| crystal | symmetry | system | functional | remark | result | measured |
|---|---|---|---|---|---|---|
| CGe2Si | P-4m2, No. 115 | -2% biaxial strain in the (001) plane | r2SCAN meta-GGA | - | DOS within ~0.2 eV of E_F 0.058 states/eV per atom | - |
| GaSbTe3 | R3m | - | vdW-DF-C09 | - | DOS within ~0.2 eV of E_F 0.326 states/eV per atom | - |
| ordered FeS0.5Te0.5 | - | sheet, +4.8% uniaxial strain in its plane, at right angles to a shortest lattice vector | DFT (PBEsol) | - | DOS within ~0.2 eV of E_F 0.668 states/eV per atom | - |
| CoIrMo6 | Pm-3, No. 200 | +1.5% biaxial strain in the (111) plane | RPBE | - | DOS within ~0.2 eV of E_F 1.236 states/eV per atom; near-E_F spin polarization -11.02 %; maximum spin magnetic moment on a single atom 1.286 μB | - |
| NbS4Ti | P-6m2, No. 187 | +2.25% shear strain between [11-20] and [1-100] | r²SCAN+rVV10 | - | DOS within ~0.2 eV of E_F 0.481 states/eV per atom | - |
| ilmenite (FeO3Ti) | - | +3% biaxial strain in the (0001) plane | vdW-DF-C09 | - | DOS within ~0.2 eV of E_F 0.442 states/eV per atom; near-E_F spin polarization -100 %; maximum spin magnetic moment on a single atom 3.623 μB | unstrained FeO3Ti (ilmenite, R-3): ordered moment 4 μB (for Fe) |
| ordered Ga0.25Al0.75S | I-42m, No. 121 | at 7.5 GPa | r2SCAN meta-GGA | - | DOS within ~0.2 eV of E_F 0.080 states/eV per atom | - |
| MnP-type FeAs | Pnma | - | DFT-LDA | doubtful | DOS within ~0.2 eV of E_F 0.321 states/eV per atom | - |
| HfSeTe | P3m1, No. 156 | - | DFT (PBE) | - | DOS within ~0.2 eV of E_F 0.204 states/eV per atom; avg. Fermi velocity v_F 4.106 10⁵ m/s | - |
| AlFe2Ir | P4/mmm, No. 123 | - | DFT (PBEsol) | - | DOS within ~0.2 eV of E_F 1.138 states/eV per atom; avg. Fermi velocity v_F 2.139 10⁵ m/s; near-E_F spin polarization 4.01 %; maximum spin magnetic moment on a single atom 1.936 μB | - |
| ordered NbAs0.25P0.75 | Pmm2, No. 25 | - | DFT-LDA | - | DOS within ~0.2 eV of E_F 0.157 states/eV per atom | - |
| VMo3N4 | P-3m1 | -1% biaxial strain in the (0001) plane | r2SCAN meta-GGA | - | DOS within ~0.2 eV of E_F 0.388 states/eV per atom; elastic strain energy 4.703 meV/atom; half-trace of the in-plane stress tensor (compression negative) -7.606 GPa | - |